formula; symmetry; case; functional; remark; result
o-ZrO2 (Pca2₁, polar); -; (111) film at -2% biaxial strain; r2SCAN; not checked against measurements; "lattice constant a 5.238 Å; b-axis lattice constant 5.037 Å; c-axis length 5.066 Å"
adlayer of Me-amd on Al-terminated RuAl(100); -; 1.61 nm² cell, Me-amd: N,N'-dimethylacetamidinate; rev-vdW-DF2; a forced packing, past saturation; "electron work function at a surface coverage of 4.3 nm⁻² 2.09 eV; layer-averaged Bader charge of the adsorbates at a surface density of 4.3 nm⁻² -0.98 e"
pre-reaction complex for the gas-phase abstraction reaction WOCl4 + SiCl3 → WOCl3 + SiCl4; -; doublet; ωB97X-D3(BJ); -; "W-Cl bond length (bond that breaks during the reaction) 2.30 Å; W–Cl Mayer BO (bond cleaved in the reaction) 1.08; Si-Cl internuclear distance for the bond formed in going from reactants to products 3.34 Å; silicon-chlorine bond order from Mayer analysis for the bond that the reaction forms 0.03"
freestanding Hf0.5Zr0.5O2 membrane with (111) faces and 5 cation layers, derived from the polar oIII polymorph (Pca2_1); -; polar axis c, Hf and Zr in alternate planes, 1×2 cell, with 3 × (F⁻ added on the positive face and O replaced by F on the negative face) per 91 Å² cell; r²SCAN+rVV10; "not checked against measurements; includes the effect of the field from its faces' net charge"; "excess stress per surface in the direction of the 7.14 Å cell edge (positive values tensile) 4.95 N/m; half the slab's total excess 2D stress perpendicular to the 7.14 Å lattice vector (tensile positive) 3.49 N/m; magnitude of the excess shear stress per face along the 7.14 Å cell edge 0.27 N/m"
reaction cyclo[CH2CH2CH2CH2CH]* → cyclo[CH2CH2CH2CHCH]* + H* on Si-terminated C49-TiSi2(021) (axes a < c < b); -; -; rev-vdW-DF2; not checked against measurements; reaction energy at infinite separation of the adsorbed species 0.15 eV
gas-phase dissociative ionization e⁻ + SiEt → Si + C2H5⁺ + 2 e⁻; -; -; PBE0-D3(BJ)//ωB97X-D3(BJ); not checked against measurements; thermochemical onset at 0 K 10.93 eV
first intermediate in the aqueous cleavage of the Si-N bond of SiF3-N(SiH3)2 (a cluster model of silicon nitride) by HO2⁻ (keeping its O-O bond); -; "3 further explicit waters, etchant at 1 mol/L, associative path; at this point: adduct"; ωB97M-V/SMD//B3LYP-D4; -; "Si-N WBO (bond to leaving group) 0.72; central Si atomic charge (IAO) 1.94 e; IAO partial charge of the leaving nitrogen atom -1.33 e; Si-O WBO (newly formed bond) 0.63"
the gas-phase dissociation CH2(SiH3)2 → SiH3CH2SiH2 + H; -; parent molecule: 1,3-disilapropane; r²SCAN-D4//ωB97X-D3(BJ); not checked against measurements; BDE at 0 K 3.70 eV
W; Im-3m; iodine hopping between interstitial positions; PBEsol + harmonic transition-state theory on rescaled r²SCAN geometries and vibrations; "not checked against measurements; the small cell strains the interstitial, raising its energy; the small cell strains the saddle, raising its energy; most of the impurity would be trapped at vacancies, so a measured diffusivity would be lower"; "log10 of the diffusion coefficient in m²/s at 100 °C -13.0; log10 of the diffusion coefficient in m²/s at 400 °C -10.5; log10 of the diffusion coefficient in m²/s at 800 °C -9.4; activation energy for diffusion from the Arrhenius slope at 400 °C 0.41 eV; log10 D0 (D0 in m²/s, T = 400 °C) -7.4"
first transition state in the aqueous cleavage of the Si-N bond of Si(NH2)(OH)2-N(SiH3)2 (a cluster model of silicon nitride) by HF with H3O⁺; -; "3 further explicit waters, etchant at 1 mol/L, its parts already together, associative path; at this point: Si-F forms and H transfer"; ωB97M-V/SMD//B3LYP-D4; -; "Si-N WBO (bond to leaving group) 0.76; central Si atomic charge (IAO) 1.85 e; IAO partial charge of the leaving nitrogen atom -1.34 e; Wiberg bond index of the forming Si–F bond 0.15"
gas-phase DEA reaction BFI2 + e⁻ → BI2⁻ + F; -; -; CCSD(T)//ωB97X-D3(BJ); not checked against measurements; thermochemical onset at 0 K 4.89 eV
amorphous InGaZnO4 of low density (4.75 g/cm³); -; "Zn atom (neighbours O at 1.79, 1.82 and 2.27 Å; nearest metal Zn at 2.90 Å; 2.9 Å from the defect) at an O vacancy (charge +1; the missing O was bonded to 1 In, 1 Ga and 2 Zn; nearest metals Zn at 2.1 Å, Ga at 2.2 Å, In at 2.4 Å, Zn at 2.9 Å and Zn at 2.9 Å)"; r2SCAN; "a learned potential made the glass; this form is never the stable one in HSE06"; "s contribution to the local spin moment in the PAW sphere -0.005 electrons; on-site p spin magnetisation within the PAW radius 0.001 electrons; net spin of d character in the atom's projector augmented-wave sphere 0.016 electrons"
H-covered Ru(0001) (θ = 1 ML, fcc sites); -; O atom (bonded to O, and to 2 Ru of the surface) of intact adsorbed O2, coverage 0.99 per nm²; r²SCAN ΔSCF on r²SCAN+rVV10 geometries; "not checked against measurements; at best metastable, as a reacted form is lower; a bond of the surface opens"; "work-function-corrected O 1s binding energy shift vs. O with 2 bonded H neighbours in H2O vapour (Φ of the adsorbate-free surface added) -3.64 eV; O 1s BE shift due to initial-state effects, relative to O with bonds to 2 H in H2O vapor, with the adsorbate-free surface's WF added 2.70 eV; core-hole relaxation component of the oxygen 1s binding energy shift relative to O bonded to 2 H in an isolated H2O molecule, vacuum-aligned by adding the work function of the adsorbate-free slab -6.34 eV"
one bismuth atom on a free-standing graphene sheet with a double-vacancy defect; -; -; r²SCAN+rVV10; "not checked against measurements; leaving the opening costs more"; penetration barrier through the sheet from the landing site 2.52 eV
regular Si-Si bond with added NH near the interface of SiO2 on Si(001) (model 2); -; 1.9 Å into the Si from interface 1; HSE06; "one site in one model; shallow levels aren't counted; a lower structure may be missing"; q for all EF within the Si band gap 0.00 e
a free-standing (101) film of 6 cation layers cut from tetragonal (P42/nmc) HfO2; -; indexed on a 3.6 × 3.6 × 5.2 Å cell, bare, doped with 1 Ba for Hf and 1 O vacancy per 45 Å² cell, dopants in the outermost cation layer; r²SCAN on r²SCAN+rVV10 geometries; "not checked against measurements; the doped film is only metastable"; "solution energy (taking up rock-salt BaO and giving off monoclinic HfO2) -2.047 eV per Ba; change in the vacuum level difference across the slab relative to the undoped slab (surface closer to the dopants minus surface farther away) -1.28 eV"